Y3Sc4N7 (space group C2/m) | mBJ (remark: doubtful) | electron effective mass: 0.32 m0
Mg2ZrSnO6 (space group P4/mmm) | PBE | electron effective mass: 0.26 m0
In3ScAl2N6 (space group P31m), ε = -2.4% along [11-20], all other strain components zero | PBE | electron effective mass: 0.20 m0
Bi2Te2S, two-dimensional crystal, uniaxial strain ε_xx = +1.2%, x ∥ shortest lattice vector | PBE | electron effective mass: 0.10 m0
SnZn5S6 (space group P3m1) | PBE | electron effective mass: 0.92 m0
Li3ScAs2Mo2O14 (space group P-1), cell parameters taken from Li3AlAs2Mo2O14 | PBE (remark: doubtful) | electron effective mass: 3.05 m0
ordered GeTi0.5Zr0.5O3 (space group P4/mmm) | LDA | electron effective mass: 0.29 m0
WMoO6 (space group P4cc), +1.5% uniaxial strain along [001], other dimensions held | PBEsol (remark: doubtful) | electron effective mass: 0.24 m0
Li2TaNbO6 (space group R3), +2.4% biaxial strain in the (0001) plane, other dimensions held | PBE (remark: doubtful) | electron effective mass: 2.92 m0
ordered ZnS0.75Se0.25 (space group P3m1), [0001] axis strained uniaxially by +2% | GLLB-SC | electron effective mass: 0.19 m0
Ga2AlPAs2 (space group P3m1), (11-20)-plane biaxial strain: +1.5%, cell clamped out of plane | SCAN | electron effective mass: 0.07 m0
rock salt CsI, +3% equibiaxial strain in (001) | r2SCAN | electron effective mass: 0.37 m0 [measured: unstrained CsI (CsCl type, Pm-3m): electron mass = 0.42 m_e (band mass, not polaron mass)]
ordered In0.5Ga0.5S (space group P-6m2), ε = -2.25% along [1-100], all other strain components zero | vdW-DF-cx | electron effective mass: 0.17 m0
LaYAlScO6 (space group R3) | r2SCAN | electron effective mass: 0.70 m0
HfZr2SiO8 (space group Pmmm), under 7.5 GPa | r2SCAN | electron effective mass: 0.64 m0
α-WO3 (space group P4/nmm), -0.5% equibiaxial strain in (100) | PBE+SOC | electron effective mass: 0.24 m0 [measured: unstrained WO3 (P21/c): electron mass = 0.9 m_e (298 K, approximate value)]